- Al$_3$CuTi$_2$(010) surface (Cm), slab thickness = 7.7 Å: GGA-PBE surface energy σ 1.79 J/m^2
- YCo2B2 (I4/mmm), (101) surface, 6.6 Å film: r²SCAN (remark: doubtful: it includes the strain energy of another functional's geometry) surface energy σ 2.62 J/m^2
- HfNbO4(100) (I-4m2), 6.0 Å thick film: GGA-PBEsol surface energy σ 0.93 J/m^2
- θ-Al2O3 (C2/m), (001) surface, 10.9 Å film: rigid-ion Morse (force field) surface energy σ 2.45 J/m^2; vs expt.: Al2O3 (phase not stated): mean surface energy 0.905 J/m² (face)
- MoWSi$_4$(101) surface (P4/mmm), slab thickness = 5.9 Å: GGA-PBE (remark: doubtful: it includes the strain energy of another functional's geometry) surface energy σ 2.27 J/m^2
- NiFeGe$_2$(010) surface (Pmn2$_1$), slab thickness = 10.9 Å: GGA-PBE (remark: doubtful: it includes the strain energy of another functional's geometry) surface energy σ 2.14 J/m^2
- SnBa(001) surface (Cmcm), slab thickness = 18.9 Å: MACE-MPA-0 (machine-learned potential) surface energy σ 0.47 J/m^2
- PdFe(11-20) surface (R-3m), slab thickness = 9.5 Å: GGA-PBE surface energy σ 1.64 J/m^2
- TiHfGeSi$_3$(100) surface (C2), slab thickness = 4.3 Å: MACE-MPA-0 (machine-learned potential) surface energy σ 1.28 J/m^2
- HfAgRbTe$_3$(010) surface (P2$_1$/m), slab thickness = 12.5 Å: GGA-PBE surface energy σ 0.26 J/m^2
- Sn$_2$CdNi(10-10) surface (P-3m1), slab thickness = 14.6 Å: GGA-PBE (remark: doubtful: it includes the strain energy of another functional's geometry) surface energy σ 0.61 J/m^2
- face-centered cubic Cu(001) surface, slab thickness = 10.9 Å: r²SCAN surface energy σ 1.70 J/m^2; vs expt.: Cu (Fm-3m): mean surface energy 1.65 J/m² (solid-vapour)
- rock-salt TiN (Fm-3m), (110) surface, 4.5 Å film: PW91 (remark: doubtful: it includes the strain energy of another functional's geometry) surface energy σ 2.81 J/m^2
- cubic SnRb$_2$Br$_6$(111) surface, slab thickness = 19.1 Å: r²SCAN (remark: doubtful: it includes the strain energy of another functional's geometry) surface energy σ 0.07 J/m^2
- Ba2HfO4 (I4/mmm), (001) surface, 6.8 Å film: GGA-PBE surface energy σ 0.52 J/m^2
- Ta$_2$HfC$_3$(10-10) surface (P-3m1), slab thickness = 11.0 Å: MACE-MPA-0 (machine-learned potential) surface energy σ 3.39 J/m^2